Calculated properties

HfTa2Ge2 in P4/mbm was studied in DFT (PBEsol), where its density of states within about 0.2 eV of the Fermi energy equals 0.259 states/eV per atom.

The (110) surface of Zr3ZnN in Cmcm (9.5 Å film) was studied in HSE06 hybrid DFT, where its WF equals 3.18 eV.

Fe2Co3 in R-3m was studied in DFT-LDA, where its V/N equals 10.5 Å^3/atom.

Within DFT (PBEsol), WSiC2 in R3m is found to have a Debye temperature from elastic wave velocities of 540.3 K.

Within MACE-MPA-0 (machine-learned potential), the LaPd4Sn6 (001) surface in I-42m (5.0 Å film) is found to have a surface energy γ of 0.64 J m⁻².

the Au3AgIn5 (100) surface in I-4m2 (6.9 Å film) was studied in DFT (PBEsol), where its WF equals 4.30 eV.

Ni substituting for Cu in AgCuHgGeS4 in I-4 (1 in 4) was studied in DFT (PBEsol), where its energy of substitution equals 0.46 eV.

the Ag2CuSnSe4 (100) surface in I-4 (5.9 Å film) was studied in r2SCAN+D3(BJ), where its density of states within about 0.2 eV of the Fermi energy equals 0.461 states/eV per atom.

As substituting for Sb (next to 3 Hf and 2 Mo) in HfMoSb4 in Cm (1 in 32) was studied in PBE0-1/3 (remark: doubtful), where its calculated largest energy gap near the Fermi level equals 1.128 eV and its calculated electronic gap between occupied and empty levels equals 1.128 eV.

Within DFT (PBEsol), neutral F at an interstitial site (F_{i}) in Al5P4As in Cm (50-atom cell, from the pure elements) is found to have a formation energy E_f of -2.17 eV.

A neutral missing P atom (v_{P}) (site 5 of 7) in InGaAl5P7 in R3m (42-atom cell) was studied in r2SCAN meta-GGA, where its total magnetic moment per cell equals 1 μB and its largest local spin magnetic moment μ_spin equals 0.091 μB.

Within r2SCAN meta-GGA, the WPt2Ni (100) surface in I4/mmm (3.8 Å film) is found to have a calculated band gap E_g of 0.00 eV.

the AgAl (001) surface in Fd-3m (10.0 Å film) was studied in DFT (PBEsol), where its calculated band gap E_g equals 0.00 eV.

The (010) surface of CdSn5Se6 in C2/m (12.5 Å film) was studied in r2SCAN meta-GGA, where its EA equals 3.75 eV.

Ti3Ir2NiIn2Al in Amm2 was studied in HSE12, where its calculated band gap E_g equals 0.00 eV.

the RhCu3Ga3 (0001) surface in P63/m (8.2 Å film) was studied in PET-MAD-S 1.6 (machine-learned potential), where its surface energy γ equals 1.19 J m⁻².

A neutral Mn interstitial in VMn2Se3 in Pm (24-atom cell) was studied in r2SCAN+rVV10 (remark: doubtful), where its total magnetic moment per cell equals 5 μB.

Within DFT (PBEsol), the (11-20) surface of CuGaTe2 in P3m1 (6.4 Å film) is found to have an ionization potential of 4.89 eV.

Within r2SCAN meta-GGA, CaLaAgTe3 in Cmcm is found to have a Debye temperature from elastic wave velocities of 156.0 K.

Within HSE06 hybrid DFT, the (100) surface of CaFeNiSi2 in I-4m2 (7.7 Å film) is found to have a calculated band gap E_g of 0.00 eV.

The (0001) surface of Ba2NiF6 in P-3m1 (9.0 Å film) was studied in HSE06 hybrid DFT, where its largest local spin magnetic moment μ_spin equals 1.778 μB.

Within PET-OMat-S (machine-learned potential), NbMoPt4 in Pmmm (remark: without LO-TO splitting) is found to have a top zone-centre optical mode of 204 cm⁻¹.

Within r2SCAN meta-GGA, a Na atom occupying a Sr lattice site (Na_{Sr}) in SrHg3 in P63/mmc (1 in 6) is found to have an energy of substitution of 0.97 eV.

Within mBEEF, the (101) surface of PdAg4Zn5 in P4/mmm (12.1 Å film) is found to have a WF of 4.19 eV.